At the r²SCAN level, Al3P2As [#119] (at 2 gigapascals) (remark: without LO-TO splitting) shows a top zone-centre optical mode of 459 cm-1.